Ba₂TiSnO₆ [P4/mmm], +1% biaxial strain in the (001) plane by rigid-ion Morse (force field) -> cell volume per atom 14 A^3/atom
Mo₃S₄Se₂, two-dimensional structure by MS2 (remark: doubtful) -> electron affinity (EA) 3.9 eV
CuAlCr₄S₈ [F4̄3m], at 4 GPa by GGA-PBEsol -> cell volume per atom 16 A^3/atom
LaTiO2S [P4/mmm] by SCAN -> density of states within about 0.2 eV of the Fermi energy 0.368 states/eV per atom
Li₄SrSe₂I₂ [P4/mmm] by GGA-PBEsol -> elastic constant C13 15.61 GPa, elastic constant C33 33.60 GPa, elastic constant C44 7.39 GPa, Poisson's ratio νH in the Hill approximation 0.308, longitudinal sound velocity vl (polycrystalline) 3.305 km/s, polycrystalline transverse sound velocity 1.740 km/s
SnSi₂O₆ [C2], on the lattice of GeSi2O6 by LDA -> me* 0.51 m₀
Pb₄SeSTe₂ [P4/mmm] by PET-OMat-S (machine-learned potential) -> E_form -0.4 eV per atom
CuPt-ordered Ga₂AsSb, +0.8% biaxial strain in the (11-20) plane by PET-OMat-S (machine-learned potential) -> cell volume per atom 27 A^3/atom
GaAs, two-dimensional structure by RPBE (remark: doubtful) -> density of states within about 0.2 eV of the Fermi energy 0.099 states/eV per atom
Cd₂InO [Cmcm] by GGA-PBE -> E_form -0.4 eV per atom
TiNbAlC [P3̄m1], +0.75% biaxial strain in the (0001) plane by RPBE -> theoretical band gap 0.0 eV
InN [P6̄m2] by PBE+D3 (remark: doubtful: it includes the strain energy of another functional's geometry) -> E_form 0.6 eV per atom; vs observed: InN (wurtzite, P63mc): formation enthalpy = -0.109 eV/atom (298 K)
MgPb [P4/mmm], +1.2% biaxial strain in the (001) plane by GGA-PBE -> cell length a 3.739 angstrom, c 3.838 angstrom, calculated density 7.163 g/cm^3, average nearest-neighbor distance 3.267 angstrom, distance from lead to the closest atom in its first coordination shell 3.267 angstrom, maximum distance from Pb to its first-shell neighbors 3.838 angstrom
BiCrS₂Br₂ [Pmm2] by rev-vdW-DF2 -> net magnetization 0.5 Bohr magnetons per atom
TiVO₄ [P4̄2₁m], +1.5% biaxial strain in the (100) plane by GGA-PBEsol -> cell volume per atom 10 A^3/atom
HfGeO4 [Cmmm] by MACE-MPA-0 (machine-learned potential) (remark: without LO-TO splitting) -> maximum zone-center phonon frequency (no LO-TO splitting) 763 1/cm